Simulation summary

Compound & Space group & System & Method & Result \\
\hline
hexagonal niobium sulfide NbS2 & P-6m2 & [11-20], [1-100] shear strain component = +3% & r²SCAN+D3(BJ) & mean NN distance 2.460 Å; shortest S nearest-neighbour distance 2.458 Å; longest S–neighbour distance in the first coordination sphere 2.483 Å \\
trigonal La2AsBr2 & P-3m1 & with the lattice vectors of La2PBr2 & r²SCAN+D3(BJ) & mean NN distance 3.020 Å; mean As-site bond distance (CN = 6) 2.986 Å \\
2H-BaNiO3 & P63/mmc & +2% biaxial strain in the (11-20) plane, other dimensions held & DFT-HSE06 & mean NN distance 2.062 Å; shortest Ni nearest-neighbour distance 1.870 Å; longest Ni–neighbour distance in the first coordination sphere 1.870 Å \\
CB4Cl6O & R3m & +3% shear strain between [0001] and [11-20] & HSE06+D3 & mean NN distance 1.613 Å; shortest O nearest-neighbour distance 1.132 Å; longest O–neighbour distance in the first coordination sphere 1.132 Å \\
rhombohedral calcium aluminum arsenide CaAl2As2 & R-3m & [1-100], [11-20] shear strain component = +3.6% & DFT-HSE06 & mean NN distance 2.590 Å; shortest Ca nearest-neighbour distance 2.972 Å; longest Ca–neighbour distance in the first coordination sphere 3.040 Å \\
rhombohedral Cd4SnSTe4 & R-3m & with the lattice vectors of Pb4SnSTe4 & DFT-r2SCAN & mean NN distance 3.149 Å; mean Cd-site bond distance (CN = 6) 3.175 Å \\
rhombohedral La2PtNi3 intermetallic & R-3m & with the lattice vectors of Ca2PtNi3 & DFT-r2SCAN & mean NN distance 2.694 Å; mean La-site bond distance (CN = 16) 3.042 Å \\
stannite Cu2ZnSiTe4 & - & +2.4% biaxial strain parallel to (001), zero out-of-plane strain & DFT-HSE06 & mean NN distance 2.603 Å; shortest Zn nearest-neighbour distance 2.743 Å; longest Zn–neighbour distance in the first coordination sphere 2.743 Å \\
AgSb2F12 & P-1 & +1.6% biaxial strain in the (001) plane, other dimensions held & r²SCAN+D3(BJ) & mean NN distance 1.913 Å; shortest Ag nearest-neighbour distance 2.114 Å; longest Ag–neighbour distance in the first coordination sphere 2.147 Å \\
rhombohedral Y4Ag2ZnGa intermetallic & R-3m & [1-100], [11-20] shear strain component = +2.25% & DFT-r2SCAN & mean NN distance 3.078 Å; shortest Zn nearest-neighbour distance 3.092 Å; longest Zn–neighbour distance in the first coordination sphere 3.148 Å \\
Bi2WO6 & Aea2 & +2% biaxial strain in the (100) plane, other dimensions held & DFT-HSE06 & mean NN distance 1.955 Å; shortest O nearest-neighbour distance 1.775 Å; longest O–neighbour distance in the first coordination sphere 2.847 Å \\
orthorhombic zirconium titanium aluminum arsenide ZrTi5AlAs2 & Amm2 & with the lattice vectors of Hf5ZrAlAs2 & DFT-r2SCAN & mean NN distance 2.737 Å; avg. 1NN shell distance (Ti site) 3.052 Å \\
tetragonal MnFe5Ga4 intermetallic & P4/mmm & [100], [001] shear strain component = +1.12% & DFT-PBEsol & mean NN distance 2.452 Å; shortest Fe nearest-neighbour distance 2.403 Å \\
hexagonal cerium cobalt boride CeCo3B2 & P6/mmm & +3% biaxial strain parallel to (0001), zero out-of-plane strain & DFT-r2SCAN & mean NN distance 2.253 Å; shortest B nearest-neighbour distance 2.108 Å; longest B–neighbour distance in the first coordination sphere 2.108 Å \\
tetragonal Co7Ni intermetallic & I4/mmm & with the lattice vectors of Co7Ir & DFT-r2SCAN & mean NN distance 2.456 Å; mean Ni-site bond distance (CN = 14) 2.637 Å \\
perovskite NdGaO3 & - & +3% biaxial strain parallel to (001), zero out-of-plane strain & DFT-PBEsol & mean NN distance 2.077 Å; shortest Nd nearest-neighbour distance 2.356 Å; longest Nd–neighbour distance in the first coordination sphere 2.755 Å \\